zinc-blende BePo, (1 1 0) face, thickness t = 10.3 Å by r2SCAN → surface energy γ 0.35 J m⁻²
strontium ruthenium oxide SrRu2O6 (#162), N on the O site, 1 in every 18 substituted by HSE06 → calculated energy gap between occupied and unoccupied states 0.000 eV
Sn3S2Se4, neutral antisite Sn on the Se sublattice (site 2 of 2) in a sheet, 27-atom supercell by PBEsol → thickness d from the bottommost to the topmost atom 4.062 Å, mean outward relaxation of the nearest neighbours around the defect 0.122 Å, displacement d_max of the most displaced host atom 0.725 Å
Ba3Zn2Sn2 (C2/m) by PBEsol → DOS near EF (about ±0.4 eV) 0.672 states/eV per atom
Li2NiO6I (#146), Pt on the Ni site, 1 in every 4 substituted by r2SCAN (remark: doubtful) → DOS near EF (about ±0.4 eV) 0.313 states/eV per atom, spin polarisation near the Fermi level -22.10 %, cell spin magnetic moment 7.683 μB, maximum site-projected spin moment 1.833 μB
Ta6Cr5Mn intermetallic (#71) by SevenNet-0 (machine-learned potential) → G_VRH 24.69 GPa, E_Hill 71.65 GPa, Poisson's ratio (Hill) 0.451, vL (polycrystal) 4.583 km s⁻¹, transverse sound velocity vt of the polycrystalline aggregate 1.368 km s⁻¹, Debye characteristic temperature from elastic data 189.5 K
Ni2ZnAl2 intermetallic (#164), (0001) face, thickness t = 9.7 Å by r2SCAN → DOS near EF (about ±0.2 eV) 0.441 states/eV per atom
ordered Mg0.25Cd0.75S0.5Se0.5 (#160) by AM05 → calculated E_gap 1.03 eV
Ta2BSe2 (#166), nanosheet, 1L by r²SCAN+D3(BJ) (remark: doubtful) → WF 5.29 eV
Ti4Cu3Ag3 intermetallic (#38) by r2SCAN (remark: not the ground state) → net magnetization 0.32 Bohr magnetons per atom
In7As2Sb5 (#12) by HSE06 → DOS near EF (about ±0.4 eV) 0.474 states/eV per atom
IrSn2Pb2 intermetallic (#30) by rev-vdW-DF2 (remark: doubtful: it includes the strain energy of another functional's geometry) → E_mix (ref. IrSn4 and IrPb4, both P4/nbm) 12.20 meV atom⁻¹
titanium molybdenum carbide Ti5MoC6 (#12) by WC → calculated E_gap 0.00 eV
zinc telluride ZnTe (#59), Ga on the Zn site (site 1 of 2), 1 in every 12 substituted by HSE06 (remark: doubtful: it includes the strain energy of another functional's geometry) → substitution energy 1.33 eV
calcium palladium antimonide Ca2Pd9Sb4 (#164) by r²SCAN+SOC → DOS near EF (about ±0.4 eV) 0.462 states/eV per atom
NbVO5 (P4/nmm), neutral V vacancy, 28-atom cell by PBEsol+U → cell spin magnetic moment 5 μB, maximum site-projected spin moment 1.109 μB
Cs2NaCrF6 (Fm-3m), (110) surface, 6.1 Å film by PBEsol → net magnetization 0.30 Bohr magnetons per atom
lanthanum cobalt carbide LaCoC (#14), (0 0 1) face, thickness t = 11.1 Å by HSE12s+SOC → ionisation energy 2.49 eV
pyrochlore In2Si2O7 by HISS → calculated largest eigenvalue gap in the neighborhood of the Fermi level 4.824 eV, calculated energy gap between occupied and unoccupied states 4.824 eV
ordered Si0.25Ge0.75C (#38) by HSE06 → mean atomic volume 12.0 A^3/atom
iron zirconium silicide Fe2Zr3Si4 (#12) by PBEsol+DMFT → largest paramagnetic-state d-shell local moment at long times 0.280 μB, maximum short-time (τ = 0) d-shell moment 1.700 μB, quasiparticle mass renormalization 1.244
Ag6Cu3AlIn2 intermetallic (#12) by MACE-MPA-0 (machine-learned potential) → transverse sound velocity vt of the polycrystalline aggregate 1.548 km s⁻¹, Debye characteristic temperature from elastic data 202.9 K
Sr2Bi2O5 (P21/c), Sb substituting for Bi, 1 in 8 by r2SCAN → a 7.158 Å, b-axis lattice constant 7.043 Å, c lattice constant 6.277 Å, average of the 4 shortest interatomic distances from the doping site 2.155 Å, change in cell volume per atom -0.463 %
ordered W0.6Mo0.4S1.4Se0.6 (#8), nanosheet, 2 monolayers by LDA → hole conductivity effective mass (directional harmonic mean) 1.175 m_0